Simulation summary

We ran r²SCAN+rVV10 on a (001)-oriented surface of C<sub>10</sub>H<sub>8</sub>Br<sub>4</sub>CdN<sub>2</sub> (P2<sub>1</sub>/c, #14) (H-terminated, with H beneath) and found that its H surface-atom displacement along the outward normal, referenced to the slab center is 0.12 Å. When the (110) surface of GaNb4S8 (F-43m) (ending in 2 S over Nb) is calculated with r²SCAN, the S surface-atom displacement along the outward normal, referenced to the slab center is 0.01 Å. When a (110)-oriented surface of calcium pyroniobate (Ca<sub>2</sub>Nb<sub>2</sub>O<sub>7</sub>) (Cmc2<sub>1</sub>, #36) (O-terminated, with Nb and O beneath) is calculated with r²SCAN, the O surface-atom displacement along the outward normal, referenced to the slab center is 0.16 Å. We ran r²SCAN on the (100) surface of Ag2SiS3 (P21/c) (ending in Ag over S) and found that its Ag surface-atom displacement along the outward normal, referenced to the slab center is -1.12 Å. When a (11-20)-oriented surface of Ba<sub>3</sub>MgIr<sub>2</sub>O<sub>9</sub> (P6<sub>3</sub>/mmc, #194) (terminated by 3 O, with Ba<sub>3</sub>MgIr<sub>2</sub>O<sub>3</sub> beneath) is calculated with r²SCAN, the O surface-atom displacement along the outward normal, referenced to the slab center is -0.08 Å. When the (112) surface of CaPd2F11 (I4/mcm) (ending in F over 2 F, 2 F and Pd) is calculated with r²SCAN (remark: The work function lies outside the usual range, so it may be wrong), the F surface-atom displacement along the outward normal, referenced to the slab center is 0.32 Å. When a (100)-oriented surface of Y<sub>3</sub>Co<sub>2</sub> (Pnnm, #58) (Y-terminated, with Co beneath) is calculated with r²SCAN, the Y surface-atom displacement along the outward normal, referenced to the slab center is -0.33 Å. When a (210)-oriented surface of CrAl<sub>2</sub> (Pnma, #62) (CrAl<sub>2</sub>-terminated, with CrAl<sub>2</sub> beneath) is calculated with r²SCAN, the Cr surface-atom displacement along the outward normal, referenced to the slab center is 0.00 Å and the Al surface-atom displacement along the outward normal, referenced to the slab center is 0.06 Å. We ran r²SCAN on a (001)-oriented surface of Fe<sub>2</sub>AlGe (P4/mmm, #123) (terminated by a half-occupied layer of AlGe, with 2 Fe beneath) and found that its Al surface-atom displacement along the outward normal, referenced to the slab center is -0.19 Å and its Ge surface-atom displacement along the outward normal, referenced to the slab center is -0.03 Å. We ran r²SCAN+rVV10 on the (10-12) surface of BaCaAg2Sb2 (P-3m1) (ending in Sb over Ag) and found that its Sb surface-atom displacement along the outward normal, referenced to the slab center is 0.03 Å. When a (001)-oriented surface of distrontium diphosphate (Sr<sub>2</sub>P<sub>2</sub>O<sub>7</sub>) (Pnma, #62) (SrO<sub>2</sub>-terminated, with P beneath) is calculated with r²SCAN, the Sr surface-atom displacement along the outward normal, referenced to the slab center is -0.41 Å. When the AlBaLaTe₄ (011) surface (P2₁/m) (Te-terminated, with Ba, Te and Te beneath) is calculated with r²SCAN+rVV10, the Te surface-atom displacement along the outward normal, referenced to the slab center is -0.24 Å. We ran r²SCAN on a (111)-oriented surface of strontium magnesium tungstate (Sr<sub>2</sub>MgWO<sub>6</sub>) (Fm-3m, #225) (terminated by a half-occupied layer of Mg, with SrO<sub>3</sub> beneath) and found that its Mg surface-atom displacement along the outward normal, referenced to the slab center is -0.38 Å. When a (40-1)-oriented surface of TiGeTe<sub>6</sub> (C2/m, #12) (Te-terminated, with a half-occupied layer of Te, Te, a half-occupied layer of Te and Te beneath) is calculated with r²SCAN+rVV10, the Te surface-atom displacement along the outward normal, referenced to the slab center is -0.01 Å. We ran r²SCAN+rVV10 on a (20-1)-oriented surface of Bi<sub>2</sub>AsS<sub>2</sub> (C2/m, #12) (Bi-terminated, with S beneath) and found that its Bi surface-atom displacement along the outward normal, referenced to the slab center is -0.14 Å. We ran r²SCAN on a (100)-oriented surface of ErCoGa<sub>5</sub> (P4/mmm, #123) (terminated by a half-occupied layer of Ga, with ErCoGa<sub>2</sub> beneath) and found that its Ga surface-atom displacement along the outward normal, referenced to the slab center is -0.01 Å. When the Cu₂MgSiTe₄ (101) surface (I4̄2m) (terminated by half a layer of Mg, with Te beneath) is calculated with r²SCAN+rVV10, the Mg surface-atom displacement along the outward normal, referenced to the slab center is -1.89 Å. When the (101) surface of U3Si (I4/mcm) (ending in U over USi) is calculated with r²SCAN, the U surface-atom displacement along the outward normal, referenced to the slab center is 0.00 Å. We ran r²SCAN on a (103)-oriented surface of MgMn<sub>2</sub>Se<sub>3</sub> (Immm, #71) (MgMn<sub>2</sub>Se<sub>3</sub>-terminated, with MgMn<sub>2</sub>Se<sub>3</sub> beneath) and found that its Se surface-atom displacement along the outward normal, referenced to the slab center is 0.09 Å, its Mn surface-atom displacement along the outward normal, referenced to the slab center is -0.17 Å and its Mg surface-atom displacement along the outward normal, referenced to the slab center is -0.14 Å. We ran r²SCAN on the (110) surface of Mn2CoSn3 (Cmmm) (ending in half a plane of MnSn over Sn) and found that its Sn surface-atom displacement along the outward normal, referenced to the slab center is -0.04 Å and its Mn surface-atom displacement along the outward normal, referenced to the slab center is -0.11 Å. When the (001) surface of Y2Al3Si2 (C2/m) (ending in half a plane of Al over Al and Y) is calculated with r²SCAN, the Al surface-atom displacement along the outward normal, referenced to the slab center is -0.06 Å. When the (010) surface of Y3Ag2Al3 (Cmcm) (ending in 2 Y over 2 Al) is calculated with r²SCAN, the Y surface-atom displacement along the outward normal, referenced to the slab center is -0.14 Å. We ran r²SCAN on a (103)-oriented surface of YPd<sub>2</sub>Si<sub>2</sub> (I4/mmm, #139) (Pd-terminated, with Si beneath) and found that its Pd surface-atom displacement along the outward normal, referenced to the slab center is -0.26 Å. When the (110) surface of MnAl12 (Im-3) (ending in Al over 2 Al) is calculated with r²SCAN, the Al surface-atom displacement along the outward normal, referenced to the slab center is 0.03 Å. When a (10-11)-oriented surface of LiScS<sub>2</sub> (R-3m, #166) (terminated by a half-occupied layer of Li, with S beneath) is calculated with r²SCAN, the Li surface-atom displacement along the outward normal, referenced to the slab center is -0.46 Å. When the (11-20) surface of CdGa4As4S (R3m) (ending in CdGa4As4S over CdGa4As4S) is calculated with r²SCAN, the Cd surface-atom displacement along the outward normal, referenced to the slab center is -0.31 Å, the As surface-atom displacement along the outward normal, referenced to the slab center is 0.22 Å, the Ga surface-atom displacement along the outward normal, referenced to the slab center is -0.47 Å and the S surface-atom displacement along the outward normal, referenced to the slab center is 0.22 Å. When a (10-10)-oriented surface of Zr<sub>5</sub>Te<sub>6</sub> (P-3m1, #164) (Te-terminated, with 2 Te, 2 Zr and Zr beneath) is calculated with r²SCAN+rVV10, the Te surface-atom displacement along the outward normal, referenced to the slab center is 0.06 Å. When the Ag₂CuTaTe₄ (001) surface (P4̄2m) (terminated by half a layer of Cu, with 2 Te beneath) is calculated with r²SCAN+rVV10, the Cu surface-atom displacement along the outward normal, referenced to the slab center is -0.39 Å. When the (010) surface of Ni5Ga3 (Cmmm) (ending in half a plane of Ni over Ga) is calculated with r²SCAN, the Ni surface-atom displacement along the outward normal, referenced to the slab center is -0.29 Å. We ran r²SCAN on a (310)-oriented surface of Ba<sub>4</sub>B<sub>2</sub>ON<sub>4</sub> (Cmce, #64) (N-terminated, with Ba beneath) and found that its N surface-atom displacement along the outward normal, referenced to the slab center is -1.17 Å. When the (100) surface of SrNiSn3 (I4mm) (ending in SrNiSn3 over SrNiSn3) is calculated with r²SCAN, the Ni surface-atom displacement along the outward normal, referenced to the slab center is -0.31 Å and the Sr surface-atom displacement along the outward normal, referenced to the slab center is -0.09 Å. We ran r²SCAN on a (11-20)-oriented surface of La<sub>5</sub>RuPb<sub>3</sub> (P6<sub>3</sub>/mcm, #193) (La-terminated, with 2 Pb beneath) and found that its La surface-atom displacement along the outward normal, referenced to the slab center is -0.11 Å.